crystal & space group & functional & result \\
\hline
Co₂Ge₂MnSc & Pmn2₁, orthorhombic & r²SCAN & density 6.93 g/cm^3; energy above the convex hull of competing phases 44 meV atom⁻¹; energy of cohesion 4.50 eV atom⁻¹; D(EF) 0.20 per eV per atom \\
Ag2CdSe2 & P-3m1 & r2SCAN+rVV10 & elastic modulus 45 GPa \\
CsO₆RuW & Imma, orthorhombic & r²SCAN & magnetization M 0.00 Bohr magnetons per atom \\
Ag₂Bi₃Li₇ & Imm2, orthorhombic & r²SCAN & formation energy from the elements -0.47 eV atom⁻¹ \\